Relaxed structures from a DFT study of Fe on Al's site at the As core of the 30° Shockley partial in AlAs (F-43m)

They can include metastable forms and reference structures, such as a clean host or a free molecule. Learned potentials proposed many of the starting structures, and made any amorphous part.

The defect in the dipole's cell (Al287As288Fe, net moment 5 μB), relaxed in r2SCAN:
576
Lattice="21.4726 -19.6914 0.9582 20.3661 19.6914 -0.876 0 0 16.0645" pbc="T T T"
As 12.513 9.422 -0.379
Al 14.851 10.232 -0.255
Al 28.769 10.235 -0.312
As 17.216 6.141 -0.207
As 24.185 6.131 -0.177
Al 26.498 6.945 -0.232
Al 19.541 6.952 -0.174
As 19.514 9.409 -0.187
As 26.465 9.402 -0.234
Al 21.835 10.223 -0.182
As 14.878 12.695 -0.228
Al 17.211 13.511 -0.153
Al 24.15 13.499 -0.175
Al 24.256 3.674 -0.12
As 21.836 12.682 -0.145
As 17.278 15.97 -0.063
As 24.175 15.958 -0.098
Al 15.233 0.417 0.042
Al 22.066 0.399 0.027
Al 19.61 16.806 -0.04
As 12.979 -0.448 0.138
Al 26.908 -2.861 0.222
Al 13.011 -2.918 0.293
As 29.342 -6.949 0.382
As 31.693 -3.596 0.369
Al 10.743 -6.306 0.469
Al 31.671 -6.08 0.473
As 10.776 -3.892 0.474
As 8.401 -7.013 0.595
Al 6.107 -2.901 0.712
Al 34.048 -2.819 0.827
As 6.165 -0.428 0.85
Al 3.921 0.446 0.961
As 41.283 -0.422 1.066
Al 38.982 0.411 1.13
As 34.213 -0.375 1.226
As 4.238 2.889 1.206
Al 6.597 3.69 1.27
As 6.654 6.15 1.371
Al 34.545 3.749 1.477
As 34.585 6.199 1.513
As 11.419 2.809 1.63
As 32.237 3.02 1.634
Al 9 6.939 1.551
Al 11.347 10.269 1.607
As 13.702 6.132 1.705
Al 29.954 7.007 1.658
As 29.938 9.454 1.677
As 9.634 -0.591 1.75
Al 13.749 3.667 1.778
Al 27.723 3.681 1.827
As 20.706 6.133 1.842
As 27.662 6.143 1.77
Al 23.025 6.947 1.832
Al 16.036 6.951 1.788
As 16.021 9.412 1.765
As 22.993 9.405 1.822
Al 18.35 10.227 1.819
Al 25.309 10.219 1.783
As 25.302 12.677 1.816
As 30.08 -0.429 1.918
As 18.454 2.861 1.89
As 25.419 2.858 1.892
Al 20.774 3.676 1.902
As 18.365 12.688 1.856
Al 20.688 13.509 1.874
Al 23.061 16.804 1.937
As 23.254 -0.422 2.037
Al 25.56 0.402 2.003
As 20.742 15.969 1.96
As 16.3 -0.416 2.103
Fe 11.81 0.427 2.072
Al 18.604 0.408 2.054
As 18.761 -16.817 2.209
Al 21.075 -15.986 2.17
As 21.144 -13.526 2.247
As 21.079 -3.692 2.181
Al 16.437 -2.872 2.212
Al 23.397 -2.876 2.182
Al 16.527 -12.69 2.309
Al 23.466 -12.706 2.255
As 16.531 -10.235 2.334
As 23.491 -10.246 2.283
Al 18.844 -9.421 2.287
Al 25.818 -9.43 2.325
As 18.822 -6.964 2.27
As 25.812 -6.969 2.296
Al 21.139 -6.148 2.251
As 14.138 -3.705 2.317
As 28.098 -3.688 2.271
Al 30.422 -2.83 2.306
Al 32.214 0.668 2.301
Al 14.181 -6.165 2.354
Al 28.14 -6.146 2.366
Al 9.573 -3.002 2.402
As 30.496 -10.274 2.467
Al 11.894 -9.452 2.466
As 11.88 -7.002 2.499
As 32.841 -6.944 2.512
Al 7.244 -6.203 2.615
Al 35.185 -6.157 2.727
As 7.26 -3.748 2.672
Al 7.51 0.415 2.742
As 35.242 -3.697 2.815
Al 37.595 -2.885 2.911
As 2.848 -0.423 2.975
Al 0.555 0.42 3.033
As 37.821 -0.43 3.115
Al 35.518 0.374 3.216
As 7.819 2.825 3.262
As 35.666 2.856 3.445
Al 33.431 6.995 3.541
Al 10.193 3.581 3.593
As 10.183 6.071 3.585
As 12.513 9.416 3.638
Al 31.143 3.823 3.675
As 31.102 6.257 3.663
Al 12.51 6.94 3.691
Al 28.779 10.245 3.7
As 14.935 2.851 3.827
As 28.887 2.859 3.824
As 17.209 6.13 3.81
As 24.191 6.135 3.837
Al 19.536 6.947 3.843
Al 26.502 6.957 3.781
As 19.515 9.407 3.829
As 26.471 9.415 3.78
Al 14.848 10.234 3.762
Al 21.837 10.225 3.834
As 14.869 12.699 3.79
Al 24.165 13.509 3.84
As 21.946 2.857 3.918
Al 17.268 3.672 3.879
Al 24.255 3.677 3.893
As 21.847 12.687 3.87
Al 17.203 13.511 3.866
As 24.22 15.974 3.915
As 26.688 -0.422 4.045
Al 22.092 0.402 4.033
Al 28.992 0.381 3.963
As 17.26 15.971 3.962
Al 19.59 16.804 3.98
As 19.792 -0.42 4.053
Al 15.062 0.401 4.072
As 22.224 -16.81 4.172
Al 17.601 -15.995 4.231
Al 24.554 -15.981 4.181
As 17.607 -3.697 4.215
As 24.574 -3.696 4.213
Al 19.913 -2.875 4.18
Al 26.897 -2.868 4.246
As 12.724 -0.443 4.185
As 17.668 -13.529 4.301
As 24.628 -13.521 4.266
Al 19.983 -12.706 4.263
Al 26.961 -12.706 4.328
As 20.001 -10.244 4.292
As 26.996 -10.241 4.345
Al 22.321 -9.426 4.287
As 15.354 -6.975 4.345
As 22.306 -6.967 4.267
Al 17.662 -6.153 4.28
Al 24.631 -6.153 4.29
Al 12.963 -2.886 4.318
As 13.069 -10.253 4.443
Al 15.375 -9.429 4.354
As 29.346 -6.945 4.397
As 31.707 -3.587 4.381
Al 29.331 -9.421 4.45
Al 10.689 -6.148 4.492
Al 31.676 -6.076 4.486
As 10.646 -3.656 4.506
As 8.395 -6.993 4.611
Al 6.176 -2.897 4.726
Al 34.086 -2.849 4.829
As 6.441 -0.431 4.819
Al 4.098 0.415 4.945
Al 32.283 0.667 4.892
As 41.217 -0.423 5.094
Al 38.92 0.413 5.166
As 4.269 2.872 5.213
As 34.423 -0.442 5.26
Al 6.616 3.678 5.271
As 6.664 6.142 5.375
Al 34.568 3.754 5.478
As 34.593 6.203 5.531
Al 9.006 6.935 5.559
Al 11.347 10.269 5.621
As 11.396 2.784 5.7
As 32.28 2.998 5.655
As 13.694 6.12 5.726
Al 29.948 7.015 5.687
As 29.935 9.46 5.697
Al 13.737 3.654 5.806
Al 27.713 3.685 5.816
As 27.657 6.146 5.783
Al 16.029 6.945 5.803
Al 23.025 6.945 5.846
As 16.019 9.407 5.779
As 22.991 9.402 5.838
Al 18.348 10.224 5.834
Al 25.306 10.212 5.8
As 25.294 12.668 5.837
As 18.46 2.861 5.902
As 25.411 2.859 5.905
Al 20.778 3.675 5.916
As 20.708 6.132 5.856
As 18.367 12.685 5.868
Al 20.69 13.508 5.885
Al 23.066 16.809 5.938
As 30.276 -0.363 5.961
Al 18.618 0.407 6.035
Al 25.527 0.401 6.033
As 20.747 15.97 5.965
As 16.319 -0.423 6.05
As 23.23 -0.425 6.065
As 18.746 -16.815 6.226
Al 21.064 -15.984 6.188
As 21.075 -3.693 6.203
Al 16.439 -2.878 6.212
Al 23.392 -2.877 6.202
As 21.139 -13.524 6.264
Al 16.532 -12.687 6.325
Al 23.461 -12.698 6.272
As 23.492 -10.238 6.298
Al 18.845 -9.42 6.306
Al 25.821 -9.422 6.342
As 18.821 -6.963 6.292
As 25.82 -6.96 6.312
Al 21.137 -6.15 6.27
As 14.145 -3.722 6.298
As 28.123 -3.667 6.283
Al 30.452 -2.793 6.318
Al 11.664 0.383 6.274
As 16.532 -10.232 6.356
Al 11.893 -9.457 6.45
As 11.882 -7.01 6.446
Al 14.186 -6.177 6.356
Al 28.151 -6.131 6.381
As 30.498 -10.278 6.478
As 32.838 -6.944 6.529
Al 7.235 -6.218 6.643
Al 9.537 -3.011 6.638
As 7.232 -3.771 6.726
Al 35.18 -6.156 6.754
As 35.228 -3.695 6.857
Al 37.58 -2.878 6.939
As 2.873 -0.415 6.92
Al 0.574 0.42 7.002
Al 7.371 0.441 6.962
As 37.77 -0.419 7.174
As 9.543 -0.605 7.26
Al 35.469 0.434 7.304
As 7.781 2.861 7.302
As 35.665 2.893 7.474
Al 10.167 3.611 7.63
As 10.174 6.089 7.606
Al 33.425 7.003 7.556
Al 31.121 3.76 7.666
As 31.111 6.211 7.668
Al 12.508 6.946 7.707
As 12.513 9.421 7.654
Al 28.768 10.234 7.72
As 14.964 2.859 7.841
As 28.853 2.884 7.83
As 17.216 6.142 7.825
Al 26.497 6.944 7.801
As 19.514 9.409 7.845
As 26.464 9.402 7.798
Al 14.851 10.231 7.777
As 14.878 12.694 7.804
Al 29.027 0.434 7.913
As 21.943 2.855 7.937
Al 17.285 3.687 7.891
Al 24.255 3.673 7.911
As 24.185 6.131 7.855
Al 19.542 6.952 7.858
Al 21.834 10.223 7.85
As 21.835 12.682 7.887
Al 17.211 13.51 7.879
Al 24.149 13.498 7.857
As 24.172 15.958 7.934
As 26.725 -0.412 8.031
As 17.277 15.97 7.969
Al 19.609 16.806 7.992
As 19.755 -0.416 8.077
Al 15.238 0.416 8.07
Al 22.065 0.399 8.058
As 22.23 -16.811 8.178
Al 24.561 -15.983 8.184
As 17.59 -3.69 8.235
As 24.583 -3.69 8.226
Al 19.9 -2.872 8.198
As 12.995 -0.462 8.167
Al 17.607 -15.988 8.256
As 17.671 -13.524 8.321
As 24.63 -13.523 8.272
Al 19.984 -12.703 8.282
Al 26.965 -12.716 8.337
As 20.005 -10.243 8.309
Al 22.324 -9.424 8.305
As 22.311 -6.965 8.283
Al 17.651 -6.149 8.298
Al 24.635 -6.148 8.305
Al 13.016 -2.925 8.32
Al 26.908 -2.861 8.254
As 26.997 -10.249 8.359
Al 15.364 -9.426 8.373
As 15.339 -6.969 8.368
As 29.342 -6.951 8.413
As 31.693 -3.597 8.402
As 13.048 -10.232 8.46
Al 29.331 -9.427 8.463
Al 10.744 -6.309 8.5
Al 31.671 -6.081 8.504
As 10.779 -3.897 8.506
As 8.401 -7.015 8.627
Al 6.103 -2.9 8.745
Al 34.048 -2.819 8.859
As 6.151 -0.426 8.884
Al 3.912 0.446 8.991
As 41.282 -0.422 9.098
Al 38.981 0.411 9.162
As 4.237 2.889 9.239
As 34.214 -0.375 9.258
Al 6.596 3.69 9.303
As 6.654 6.15 9.403
Al 34.545 3.749 9.509
As 34.585 6.199 9.545
Al 9 6.939 9.581
Al 11.347 10.269 9.639
As 11.439 2.822 9.693
As 32.237 3.02 9.667
As 13.706 6.141 9.738
Al 29.954 7.006 9.69
As 29.938 9.453 9.709
As 9.598 -0.614 9.792
Al 13.763 3.682 9.812
As 27.662 6.142 9.802
Al 16.039 6.956 9.82
As 16.022 9.416 9.798
Al 25.307 10.217 9.815
As 25.299 12.674 9.847
As 30.08 -0.429 9.95
As 18.456 2.862 9.922
As 25.419 2.858 9.924
Al 20.775 3.676 9.934
Al 27.723 3.681 9.859
As 20.707 6.133 9.874
Al 23.025 6.947 9.864
As 22.993 9.404 9.854
Al 18.351 10.229 9.852
As 18.366 12.69 9.889
Al 20.689 13.509 9.906
Al 25.56 0.401 10.035
As 20.742 15.97 9.992
Al 23.06 16.804 9.969
As 16.305 -0.414 10.133
As 23.253 -0.422 10.069
Al 11.786 0.408 10.089
Al 18.608 0.409 10.085
As 18.761 -16.817 10.241
Al 21.075 -15.986 10.202
As 21.079 -3.691 10.213
Al 16.438 -2.871 10.245
Al 23.397 -2.875 10.215
As 21.143 -13.526 10.279
Al 16.527 -12.69 10.342
Al 23.466 -12.706 10.287
As 23.491 -10.245 10.314
Al 18.844 -9.421 10.32
As 18.822 -6.964 10.303
As 25.811 -6.969 10.327
Al 21.139 -6.148 10.283
As 14.14 -3.706 10.348
As 28.098 -3.688 10.302
Al 30.422 -2.83 10.338
Al 32.214 0.668 10.333
As 16.531 -10.234 10.368
Al 25.818 -9.429 10.356
Al 14.18 -6.166 10.387
Al 28.14 -6.145 10.396
Al 9.565 -3.015 10.432
As 30.496 -10.274 10.497
Al 11.894 -9.453 10.499
As 11.88 -7.004 10.532
As 32.841 -6.944 10.544
Al 7.24 -6.206 10.646
As 7.255 -3.755 10.703
Al 35.185 -6.157 10.76
As 35.242 -3.697 10.848
Al 7.502 0.417 10.769
Al 37.596 -2.885 10.943
As 2.845 -0.422 11.008
As 37.821 -0.43 11.148
Al 0.553 0.42 11.066
Al 35.519 0.374 11.248
As 7.818 2.828 11.296
As 35.666 2.856 11.477
Al 10.187 3.598 11.633
As 10.181 6.081 11.619
Al 33.432 6.995 11.574
Al 31.143 3.823 11.708
As 31.102 6.257 11.695
Al 12.511 6.944 11.723
As 12.513 9.42 11.671
Al 28.779 10.245 11.732
As 17.211 6.134 11.843
Al 26.502 6.957 11.814
As 26.471 9.414 11.812
Al 14.849 10.236 11.794
As 14.87 12.701 11.822
As 14.943 2.859 11.861
As 28.887 2.859 11.856
Al 17.276 3.676 11.912
Al 24.255 3.677 11.925
As 24.191 6.135 11.87
Al 19.538 6.949 11.876
As 19.516 9.409 11.861
Al 21.837 10.226 11.867
As 21.847 12.688 11.902
Al 17.204 13.512 11.899
Al 24.164 13.509 11.872
As 24.219 15.974 11.947
Al 28.992 0.381 11.995
As 21.946 2.858 11.95
As 17.26 15.972 11.994
Al 19.591 16.804 12.012
As 19.792 -0.419 12.087
As 26.687 -0.421 12.077
Al 15.083 0.412 12.107
Al 22.092 0.403 12.066
As 22.223 -16.81 12.204
Al 24.552 -15.98 12.212
As 17.606 -3.695 12.249
As 24.575 -3.696 12.245
Al 19.913 -2.874 12.213
As 12.747 -0.423 12.225
Al 17.601 -15.995 12.264
As 17.669 -13.529 12.334
As 24.627 -13.521 12.297
Al 19.983 -12.706 12.296
As 20.001 -10.244 12.325
Al 22.321 -9.426 12.319
As 22.306 -6.967 12.3
Al 17.662 -6.152 12.313
Al 24.631 -6.153 12.322
Al 12.957 -2.878 12.339
Al 26.897 -2.868 12.278
Al 26.959 -12.704 12.359
As 26.996 -10.239 12.377
Al 15.374 -9.428 12.388
As 15.353 -6.972 12.38
As 29.345 -6.943 12.428
As 31.708 -3.587 12.413
As 13.069 -10.253 12.476
Al 29.33 -9.419 12.48
Al 10.689 -6.149 12.523
Al 31.676 -6.075 12.518
As 10.646 -3.657 12.536
As 8.395 -6.993 12.642
Al 6.175 -2.898 12.756
As 6.438 -0.431 12.849
Al 34.086 -2.849 12.862
Al 32.283 0.667 12.924
Al 4.097 0.415 12.976
As 41.218 -0.423 13.129
Al 38.921 0.413 13.199
As 4.266 2.872 13.245
As 34.424 -0.442 13.293
Al 6.612 3.682 13.301
As 6.662 6.146 13.406
Al 34.568 3.754 13.51
As 34.593 6.203 13.564
Al 9.001 6.946 13.587
As 11.393 2.797 13.733
As 32.28 2.999 13.687
Al 29.949 7.016 13.72
As 29.935 9.461 13.73
Al 11.347 10.272 13.654
Al 13.738 3.658 13.838
Al 27.714 3.685 13.849
As 13.694 6.123 13.758
As 27.658 6.147 13.815
Al 16.03 6.946 13.836
As 16.019 9.408 13.811
Al 25.306 10.213 13.832
As 18.461 2.862 13.936
As 25.411 2.859 13.938
Al 20.779 3.676 13.949
As 20.708 6.133 13.889
Al 23.026 6.945 13.878
As 22.992 9.402 13.87
Al 18.349 10.225 13.866
As 18.368 12.686 13.901
As 25.294 12.668 13.869
Al 20.691 13.509 13.917
As 30.276 -0.363 13.993
As 20.749 15.97 13.998
Al 23.068 16.809 13.971
As 16.321 -0.421 14.087
As 23.23 -0.424 14.098
Al 18.621 0.409 14.071
Al 25.528 0.401 14.066
Al 21.064 -15.985 14.22
As 21.076 -3.693 14.236
Al 16.438 -2.876 14.245
Al 23.392 -2.877 14.235
As 18.746 -16.816 14.259
As 21.139 -13.524 14.297
Al 23.461 -12.698 14.304
As 23.492 -10.238 14.331
Al 18.846 -9.42 14.339
As 18.821 -6.963 14.324
As 25.82 -6.959 14.344
Al 21.138 -6.15 14.303
As 14.138 -3.708 14.327
As 28.123 -3.666 14.315
Al 11.654 0.4 14.304
Al 16.532 -12.687 14.357
As 16.532 -10.232 14.389
Al 25.821 -9.422 14.375
Al 14.183 -6.168 14.389
Al 28.151 -6.13 14.413
Al 30.452 -2.793 14.35
As 30.496 -10.27 14.509
Al 11.893 -9.455 14.483
As 11.881 -7.006 14.479
As 32.838 -6.942 14.561
Al 7.235 -6.218 14.674
Al 9.536 -3.01 14.666
Al 35.181 -6.155 14.786
As 7.232 -3.771 14.756
As 35.229 -3.694 14.89
Al 37.58 -2.877 14.971
As 2.879 -0.415 14.955
Al 0.577 0.42 15.036
Al 7.374 0.446 14.988
As 37.771 -0.419 15.207
As 9.544 -0.603 15.279
Al 35.469 0.434 15.337
As 7.779 2.866 15.331
As 35.665 2.893 15.506
As 10.169 6.106 15.631
Al 33.426 7.004 15.588
Al 10.16 3.632 15.658
Al 31.121 3.76 15.699
As 31.111 6.212 15.701
Al 12.507 6.948 15.739
Al 29.028 0.434 15.945
As 14.963 2.859 15.872
As 28.854 2.884 15.862
Al 17.284 3.687 15.924
As 21.944 2.855 15.97
As 19.756 -0.416 16.111
As 26.726 -0.412 16.064
As 22.23 -16.811 16.211
Al 24.56 -15.983 16.216
Al 19.9 -2.872 16.23
Al 17.608 -15.988 16.288
As 24.63 -13.523 16.305
Al 19.985 -12.704 16.314
As 20.005 -10.243 16.341
Al 22.325 -9.424 16.337
As 22.312 -6.965 16.315
Al 17.651 -6.149 16.33
Al 24.635 -6.149 16.337
As 17.589 -3.69 16.266
As 24.584 -3.69 16.259
As 17.671 -13.525 16.353
Al 26.965 -12.715 16.37
As 26.997 -10.248 16.392
Al 15.363 -9.424 16.404
As 15.338 -6.966 16.398
As 13.048 -10.231 16.492
Al 29.33 -9.425 16.497
